Calculated properties

transition-state theory on ωB97M-V//r²SCAN+rVV10 run on amorphous Al2O3 with 7.2 OH/nm², reaction O-H* + Hf(NMe2)4 → O-Hf(NMe2)3* + HNMe2 (Hf(NMe2)4 = tetrakis(dimethylamido)hafnium) at a full inhibitor layer of (dimethylamino)trimethylsilane (bound by SiMe3(NMe2) + H* → SiC3H9* + C2H7N; 2.7 per nm²), less one molecule per cell,, in-plane cell area 1.11 nm², pressure of the gas 10 Pa (remark: not checked against measurements; one patch of a glass that a learned potential made; the slab has a lower form; with estimated vibrations) finished: Arrhenius activation energy referenced to the adsorbed state at 250 °C = 0.20 eV, log10 of the surface reaction rate constant relative to the adsorbed state, k in s⁻¹, T = 250 °C = 6.7, log10 kr (reverse reaction, kr in s⁻¹) at 250 °C = 5.2, decadic logarithm of the reaction probability per incident molecule at 250 °C = -2.2
transition-state theory on r²SCAN+rVV10 run on clean Ru(0001), reaction Hf(NMe2)4 → C8H23HfN4* + H* (by C-H scission; Hf(NMe2)4 = tetrakis(dimethylamido)hafnium) at a full inhibitor layer of acetic acid (bound by AcOH → C2H3O2* + ½ H2; 7.6 per nm²), less one molecule per cell,, in-plane cell area 1.57 nm², pressure of the gas 10 Pa (remark: not checked against measurements; an unconfirmed saddle; with estimated vibrations) finished: Arrhenius activation energy referenced to the adsorbed state at 250 °C = 0.70 eV, lg(A/s⁻¹) for the forward reaction of the adsorbed reactant, T = 250 °C = 8.6, log10 of the surface reaction rate constant relative to the adsorbed state, k in s⁻¹, T = 250 °C = 1.8, decadic logarithm of the reaction probability per incident molecule at 250 °C = -12.4
transition-state theory on optB88-vdW//r²SCAN+rVV10 run on amorphous SiO2 with 4.1 OH/nm², reaction [CHO2]* + Ru(EtCp)2 → EtCp* + [CHO2]Ru(EtCp) (Ru(EtCp)2 = bis(ethylcyclopentadienyl)ruthenium) at a full inhibitor layer of HCOOH (bound by HCOOH + OH* → CHO2* + H2O; 4.1 per nm²), in-plane cell area 1.45 nm², pressure of the gas 10 Pa (remark: not checked against measurements; from a constrained structure, not a true saddle; one patch of a glass that a learned potential made; the slab has a lower form; with estimated vibrations) finished: Arrhenius activation energy referenced to the adsorbed state at 250 °C = 3.22 eV, log10 of the surface reaction rate constant relative to the adsorbed state, k in s⁻¹, T = 250 °C = -19.9, log10 kr (reverse reaction, kr in s⁻¹) at 250 °C = 1.7, decadic logarithm of the reaction probability per incident molecule at 250 °C = -29.1
transition-state theory on optB88-vdW//r²SCAN+rVV10 run on TiN(111), with a full layer of O in the places of the next N, and H on one O in three, reaction O-H* + Hf(NO3)4 → O-Hf(NO3)3* + HNO3, 0.93 nm² cell, gas at 10 Pa (remark: r2SCAN+rVV10 missed its lab check on sticking probabilities; a lower path may exist; includes a rearrangement of the surface) finished: Arrhenius activation energy referenced to the adsorbed state at 250 °C = 1.37 eV, log10 of the surface reaction rate constant relative to the adsorbed state, k in s⁻¹, T = 250 °C = 0.5
transition-state theory on r²SCAN+rVV10 run on bare W(110), reaction [C2H3O2]* + Mo(CO)6 → [C2H3O2]Mo(CO)5* + CO at a full inhibitor layer of acetic acid (bound by AcOH → C2H3O2* + ½ H2; 7.4 per nm²), 1.48 nm² cell, gas at 10 Pa (remark: not checked against measurements; with estimated vibrations) finished: Arrhenius activation energy referenced to the adsorbed state at 250 °C = 1.26 eV, lg(A/s⁻¹) for the forward reaction of the adsorbed reactant, T = 250 °C = 10.0, log10 of the surface reaction rate constant relative to the adsorbed state, k in s⁻¹, T = 250 °C = -2.1, log10 kr (reverse reaction, kr in s⁻¹) at 250 °C = 5.1, decadic logarithm of the reaction probability per incident molecule at 250 °C = -15.9
transition-state theory on HSE06-D3(BJ)//r²SCAN+rVV10 run on hydroxylated monoclinic ZrO2(-111), with 4.5 bridging OH per nm², reaction O-H* + Ru(tmm)(CO)3 → O-Ru(CO)3(tmm·H)* (Ru(tmm)(CO)3 = tricarbonyl(trimethylenemethane)ruthenium) at a full inhibitor layer of (dimethylamino)trimethylsilane (bound by SiMe3(NMe2) + H* → SiC3H9* + C2H7N; 3.0 per nm²), less one molecule per cell,, 1.33 nm² cell, gas at 10 Pa (remark: not checked against measurements; with estimated vibrations) finished: Arrhenius activation energy referenced to the adsorbed state at 250 °C = 1.35 eV, log10 of the surface reaction rate constant relative to the adsorbed state, k in s⁻¹, T = 250 °C = 0.1, log10 kr (reverse reaction, kr in s⁻¹) at 250 °C = 8.2, log10 of forward reaction events per site per second at 250 °C, disregarding the reverse reaction = -5.0
transition-state theory on r²SCAN+rVV10 run on bare Cu(111), reaction Ru(tmm)(CO)3 → Ru(tmm)(CO)2* + CO* (Ru(tmm)(CO)3 = tricarbonyl(trimethylenemethane)ruthenium) at a full inhibitor layer of pyridine (bound by pyridine → C5H4N* + ½ H2; 4.7 per nm²), 1.48 nm² cell, gas at 10 Pa (remark: not checked against measurements; a higher saddle may lie on the way; a surface atom is drawn up, over an unknown barrier; an unconfirmed saddle; with estimated vibrations) finished: Arrhenius activation energy referenced to the adsorbed state at 250 °C = 2.72 eV, lg(A/s⁻¹) for the forward reaction of the adsorbed reactant, T = 250 °C = 13.0, log10 of the surface reaction rate constant relative to the adsorbed state, k in s⁻¹, T = 250 °C = -13.2, log10 kr (reverse reaction, kr in s⁻¹) at 250 °C = 7.5, log10 of forward reaction events per site per second at 250 °C, disregarding the reverse reaction = -22.8
transition-state theory on rev-vdW-DF2//r²SCAN+rVV10 run on amorphous Si3N4 with 4.3 NH2 and 4.3 NH per nm², reaction [C3H4F3S]* + MoCl5 → Cl* + [C3H4F3S]MoCl4 at a full inhibitor layer of CF3C2H4SH (bound by CF3C2H4SH + NH2* → C3H4SF3* + NH3; 3.4 per nm²), 1.16 nm² cell, gas at 10 Pa (remark: not checked against measurements; an unconfirmed saddle; its edge-sharing tetrahedra may be unusually reactive; one patch of a glass that a learned potential made; the slab has a lower form; with estimated vibrations) finished: Arrhenius activation energy referenced to the adsorbed state at 400 °C = 1.29 eV, log10 of the surface reaction rate constant relative to the adsorbed state, k in s⁻¹, T = 400 °C = 1.0, log10 kr (reverse reaction, kr in s⁻¹) at 400 °C = -0.8, decadic logarithm of the reaction probability per incident molecule at 400 °C = -12.7
transition-state theory on rev-vdW-DF2//r²SCAN+rVV10 run on Cu2O(100) with 5.6×10¹⁴ cm⁻² bridging OH (copper native oxide model), reaction O-H* + Ru(PhEt)(Et-chd) → O-Ru(PhEt)(Et-chd·H)* (Ru(PhEt)(Et-chd) = (1-ethyl-1,4-cyclohexadiene)(ethylbenzene)ruthenium), in-plane cell area 1.43 nm², pressure of the gas 10 Pa (remark: this method missed its lab check on sticking probabilities; a lower path may exist; crowded by its periodic images) finished: Arrhenius activation energy referenced to the adsorbed state at 250 °C = 1.58 eV, log10 of the surface reaction rate constant relative to the adsorbed state, k in s⁻¹, T = 250 °C = -2.7, log10 of forward reaction events per site per second at 250 °C, disregarding the reverse reaction = -9.5
transition-state theory on rev-vdW-DF2//r²SCAN+rVV10 run on amorphous HfO2 with 6.7 OH/nm², reaction benzotriazole → C6H4N3* + H* (by N-H scission), in-plane cell area 1.19 nm², pressure of the gas 10 Pa (remark: this method missed its lab check on sticking probabilities; one patch of a glass that a learned potential made) finished: Arrhenius activation energy referenced to the adsorbed state at 250 °C = 0.06 eV, log10 of the surface reaction rate constant relative to the adsorbed state, k in s⁻¹, T = 250 °C = 12.1, log10 of forward reaction events per site per second at 250 °C, disregarding the reverse reaction = 4.3
transition-state theory on rev-vdW-DF2//r²SCAN+rVV10 run on clean Mo(110), reaction Mo(CO)6 → Mo(CO)5* + CO* at a full inhibitor layer of 1,3-dimethylimidazol-2-ylidene (bound by IMe → C5H7N2* + ½ H2; 2.6 per nm²), in-plane cell area 1.54 nm², pressure of the gas 10 Pa (remark: not checked against measurements; an unconfirmed saddle; the inhibitors move aside, over an unknown barrier; with estimated vibrations) finished: Arrhenius activation energy referenced to the adsorbed state at 250 °C = 1.47 eV, log10 of the surface reaction rate constant relative to the adsorbed state, k in s⁻¹, T = 250 °C = -5.2, log10 kr (reverse reaction, kr in s⁻¹) at 250 °C = -9.6, decadic logarithm of the reaction probability per incident molecule at 250 °C = -18.3
transition-state theory on optB88-vdW//r²SCAN+rVV10 run on bare TiSi2 (C54) (001), reaction Ru(tmm)(CO)3 → Ru(CO)3* + tmm* (Ru(tmm)(CO)3 = tricarbonyl(trimethylenemethane)ruthenium) at a full inhibitor layer of aniline (bound by aniline → C6H6N* + H*; 4.5 per nm²), in-plane cell area 1.57 nm², pressure of the gas 10 Pa (remark: not checked against measurements; from a constrained structure, not a true saddle; the inhibitors move aside, over an unknown barrier; the slab has a lower form; with estimated vibrations) finished: Arrhenius activation energy referenced to the adsorbed state at 250 °C = 3.92 eV, log10 of the surface reaction rate constant relative to the adsorbed state, k in s⁻¹, T = 250 °C = -26.3, decadic logarithm of the reaction probability per incident molecule at 250 °C = -39.9